the transition state for formation of Pt(SiH3)(CH3)(CO)2 and SiH3CH3 from Pt(CH3)2(CO)2 and Si2H6 by homogeneous vapor-phase silylation (spin multiplicity 1, reaction step 1/2) was studied in ωB97X-D3(BJ), where its Pt-C distance (bond that the reaction breaks) equals 2.13 Å, its Pt-C Mayer bond order (bond that the reaction breaks) equals 0.82, its Si-Si distance (bond that the reaction breaks) equals 2.44 Å, its Si-Si Mayer bond order (bond that the reaction breaks) equals 0.88, its Pt-Si distance (bond that the reaction forms) equals 2.73 Å and its Pt-Si Mayer bond order (bond that the reaction forms) equals 0.21.